{"formula": "C2F6Se", "sg": "P21/m", "case": "pressurized to 3 GPa", "xc": "r2SCAN+D3(BJ)", "mean atomic volume [A^3/atom]": 11.9}
{"formula": "Cd4SSeTe2", "sg": "Pmm2", "xc": "PBEsol+D3", "theoretical energy band gap [eV]": 0.37}
{"formula": "CsCuC2", "sg": "P42/mmc", "xc": "PET-OMat-S+D3(BJ) (machine-learned potential)", "c11 [GPa]": 149.9, "c12 [GPa]": 1.78, "c13 [GPa]": 5.92, "c33 [GPa]": 17.64, "c44 [GPa]": 0.59}
{"formula": "CsNdO2", "sg": "R-3m", "xc": "DFT (PBEsol)", "ΔEf [eV atom⁻¹]": -2.61}